{"formula": "zinc-blende GaP", "sg": "F-43m", "case": "Ga on P's site, charge 0, spin 1, about C3v symmetry, nucleus: Ga with 3 P at 2.33 to 2.36 Å and 1 Ga at 2.50 Å, 2.5 Å from the atom with the most spin, mean of 3 alike", "xc": "PBEsol on HSE06 geometries", "remark": "the ground state is unsure; the isotropic part lacks core polarization", "isotropic ⁶⁹Ga hyperfine coupling a [MHz]": 158, "axial ⁶⁹Ga hyperfine coupling b (A∥ = a + 2b) [MHz]": 26.5}
{"formula": "O vacancy with 2 F atoms added near the interface between amorphous HfO2 and monolayer WS2", "case": "1.1 Å from interface 1 on the amorphous HfO2 side", "xc": "r2SCAN+rVV10", "remark": "one site in one model; the defect moves or rebonds away from this site; a lower structure may be missing; not checked against measurements", "binding energy (positive if bound) relative to 2 separate atoms of interstitial F 5.1 Å into the amorphous HfO2 (Fermi level at the VBM of monolayer WS2) [eV]": 2.90, "binding energy (positive if bound) relative to 2 separate atoms of interstitial F 5.1 Å into the amorphous HfO2 (Fermi level at mid-gap of monolayer WS2) [eV]": 2.90, "binding energy (positive if bound) relative to 2 separate atoms of interstitial F 5.1 Å into the amorphous HfO2 (Fermi level at the CBM of monolayer WS2) [eV]": 2.90}